Simulation summary

crystal	symmetry	case	method	remark	substitution energy [eV]
GeSi$_{5}$	#9	$\mathrm{B_{Si}}$ defect (site 3 of 5), 1 out of 60	PBEsol	doubtful	0.60
ordered Hf$_{0.5}$Zr$_{0.5}$TaGe	#107	$\mathrm{W_{Ta}}$ defect, 1 out of 10	mBEEF	doubtful: it includes the strain energy of another functional's geometry	0.34
luzonite (Cu$_{3}$AsS$_{4}$)	-	$\mathrm{Sn_{Cu}}$ defect (site 1 of 2), 1 out of 12	HSE06	doubtful: it includes the strain energy of another functional's geometry	1.73
HgCd$_{5}$S$_{3}$Se$_{3}$	#156	$\mathrm{Mn_{Cd}}$ defect (site 1 of 5), 1 out of 15	r²SCAN+rVV10	doubtful: it includes the strain energy of another functional's geometry	-0.50
zinc-blende ZnTe	-	$\mathrm{W_{Zn}}$ defect, 1 out of 16	MACE-MPA-0 (machine-learned potential)	-	4.37
AlLiRb$_{2}$F$_{6}$	#164	$\mathrm{In_{Al}}$ defect, 1 out of 6	HSE06	doubtful: it includes the strain energy of another functional's geometry	5.06
stannite-type ZnCu$_{2}$GeS$_{4}$	-	$\mathrm{Mo_{Cu}}$ defect, 1 out of 10	r2SCAN	-	2.70
ordered Sn$_{0.6}$Ge$_{0.4}$	#5	$\mathrm{In_{Sn}}$ defect (site 1 of 6), 1 out of 18	PET-OMat-S (machine-learned potential)	-	0.20
Al$_{9}$Ni$_{2}$Ba	#191	$\mathrm{Zn_{Al}}$ defect (2-fold site), 1 out of 18	HSE06	-	0.01
ThCdNAs	R-3m	P substituting for N, 1 in 8	PET-OMat-S+D3(BJ) (machine-learned potential)	-	2.21
PbSe$_{2}$	#140	$\mathrm{Cl_{Se}}$ defect, 1 out of 16	PBEsol	-	-0.39
HfCaN$_{2}$	#166	$\mathrm{Mg_{Ca}}$ defect, 1 out of 16	PET-OMat-S+D3(BJ) (machine-learned potential)	-	0.98
ordered HfS$_{1.5}$Te$_{0.5}$	-	$\mathrm{Sb_{Te}}$ defect in a sheet, 1 out of 6	PET-OMat-S (machine-learned potential)	-	1.39
ordered In$_{0.375}$Ga$_{0.375}$Al$_{0.25}$As	#8	$\mathrm{Si_{Al}}$ defect (site 1 of 2), 1 out of 6	PBEsol	doubtful	1.49
Ag$_{2}$AuSr	#160	$\mathrm{Mg_{Ag}}$ defect (10-fold site), 1 out of 16	PET-OMat-S (machine-learned potential)	-	-0.08
rock-salt TaC	Fm-3m	Cd substituting for Ta, 1 in 27	r²SCAN+SOC	-	4.99
GeSi7	P-4m2	Sn substituting for Ge, 1 in 4	r²SCAN+SOC	-	0.62
chalcopyrite SnZnAs$_{2}$	#122	$\mathrm{In_{Zn}}$ defect, 1 out of 8	PBEsol	doubtful	0.53
ordered Sn$_{0.5}$Si$_{1.5}$GeC	#156	$\mathrm{Al_{Si}}$ defect (next to 3 C and 1 Ge), 1 out of 12	PBEsol	-	-1.34
NiPt$_{2}$HfSi$_{4}$	#6	$\mathrm{Au_{Pt}}$ defect (9-fold site), 1 out of 8	r2SCAN	-	1.56
In$_{5}$CaO$_{8}$	#216	$\mathrm{Zn_{In}}$ defect (4-fold site), 1 out of 20	r2SCAN	doubtful	-0.68
Sr2NiWO6	I4/m	Fe substituting for Ni, 1 in 4	PBEsol	-	-0.38
cubic BaSi$_{2}$	-	$\mathrm{Re_{Si}}$ defect, 1 out of 16	HSE06	doubtful: it includes the strain energy of another functional's geometry	2.05
SnMgCa	#129	$\mathrm{Ge_{Sn}}$ defect, 1 out of 8	r2SCAN	-	0.10
Co3PdN	Pm-3m	Cu substituting for Pd, 1 in 8	MACE-MPA-0 (machine-learned potential)	-	0.30
ScNiZn4	Pmma	Hf substituting for Sc, 1 in 4	SevenNet-l3i5 (machine-learned potential)	doubtful: it relaxed to a cell whose proportions differ from the given one's by over 8%	0.44
Sr5Bi3O	Fmmm	Sb substituting for Bi (9-fold site), 1 in 12	r2SCAN	-	-0.38
SnZrS$_{2}$Se$_{2}$	#12	$\mathrm{Bi_{Se}}$ defect (next to 1 Sn and 2 Zr), 1 out of 8	r²SCAN+D3(BJ)	-	1.21
Ga$_{4}$AuPd$_{3}$Sr$_{2}$	#115	$\mathrm{Cd_{Ga}}$ defect (site 1 of 3), 1 out of 16	MACE-MPA-0 (machine-learned potential)	-	0.48
Rh2NiAl	Fm-3m	Au substituting for Ni, 1 in 8	PBEsol	-	0.65
ordered Hg$_{0.25}$Zn$_{0.75}$Te	#160	$\mathrm{Bi_{Te}}$ defect (site 4 of 4), 1 out of 16	PBEsol	-	1.67
SnSrO$_{3}$	#74	$\mathrm{Fe_{Sn}}$ defect, 1 out of 6	PBEsol	-	2.18